Formula & Symmetry & Case & Functional & Result & measured \\
\hline
alpha-Zr2O(PO4)2 & C2/m, monoclinic & - & r2SCAN & mass density 3.73 g/cm3; formation energy with respect to competing phases -25 meV per atom; cohesive energy of the solid 6.43 eV per atom & - \\
Hf2Ti3Si4 & P2_1/c, monoclinic & (102)-oriented surface & r2SCAN & E_vac − EF 4.05 eV & - \\
Sc5Rh2In4 & Pbam, orthorhombic & (130)-oriented surface & r2SCAN & E_vac − EF 4.00 eV & - \\
BiMoO4 & Cmcm, orthorhombic & - & r2SCAN+rVV10 & elastic shear modulus 67 GPa; tensile modulus 173 GPa & - \\
Aurivillius-phase SrBi2Ta2O9 & Cmc2_1, orthorhombic & - & G0W0 from r2SCAN & theoretical G₀W₀ gap 4.18 eV & band gap 3.94 eV (photoconductivity) \\
V2Si2O7 & P-1 & - & r2SCAN+U & net magnetization 0.00 μB/atom & - \\
CaAl2O4 & P2_1/m, monoclinic & - & G0W0 with the Bethe-Salpeter equation (from r2SCAN) & theoretical Eg^opt (G0W0+BSE) 7.50 eV; lowest direct exciton energy (G0W0+BSE) 7.50 eV; theoretical excitonic binding energy entering the optical bandgap 0.73 eV & - \\
Ni2ZnP & Pnma, orthorhombic & (110)-oriented surface, spin polarization neglected & r2SCAN & E_vac − EF 4.86 eV & - \\
Pb8HfTi7O24 & Pm-3m, cubic & - & HSE06 & atomic volume 12.3 Å^3/atom & - \\
Cu33Ag7 & P1 & (100) surface & r2SCAN & specific surface energy 1.50 J/m² & - \\
ZrPtZn5 & P4/mmm & - & r2SCAN & formation energy per atom -0.41 eV per atom & - \\
La8Te2S2I5 & P-3m1 & - & r2SCAN+rVV10 & atomic volume 32.9 Å^3/atom & - \\
Nb3B2 & P4/mbm & (201) surface & PBEsol & specific surface energy 3.10 J/m² & - \\
rhombohedral BaCN2 & - & - & r2SCAN & atomic volume 20.0 Å^3/atom & - \\
TlSbCl4 & P2_1/c, monoclinic & - & r2SCAN+rVV10 & net magnetization 0.00 μB/atom & - \\
BiCu3Se4 & I-42m, tetragonal & neutral Se vacancy, at the Se-rich extreme & r2SCAN & defect formation energy 0.78 eV & - \\
Sc6IrO12 & R-3, rhombohedral & neutral O vacancy, at the O-rich extreme & r2SCAN & defect formation energy 2.25 eV & - \\
In15SnO24 & R-3 & - & r2SCAN & elastic shear modulus 63 GPa; tensile modulus 167 GPa & - \\
Sc2SeS2 & Immm & - & r2SCAN+rVV10 & formation energy per atom -2.12 eV per atom & - \\
Mg2ZnSe2S & Cmc2_1, orthorhombic & - & r2SCANh & formation energy per atom -1.34 eV per atom & - \\
gamma-Ag5Cd8 & - & - & r2SCAN & net magnetization 0.00 μB/atom & - \\
Sc4N3 & C2/m, monoclinic & (001)-oriented surface & the study of adsorption in HSE06+D4 (starting from r2SCAN's structures) & H adsorption energy (HSE06+D4) -1.66 eV; adsorption energy E_ads of CO calculated using HSE06 with the D4 dispersion correction -2.71 eV; difference in adsorption energies (H minus CO) at the HSE06-D4 level 1.05 eV & - \\
La7YTi8Sb8O48 & P312, trigonal & - & r2SCANh & mass density 5.50 g/cm3; formation energy with respect to competing phases 12 meV per atom & - \\
ScHf5N6 & C2/m, monoclinic & silicon dissolved at low concentration & r2SCAN & solution energy of Si on the N site 2.57 eV; ΔH_sol(Si on N site) at saturation 3.91 eV; Si_N defect relaxation volume ΔV_rel 13.9 Å³ & - \\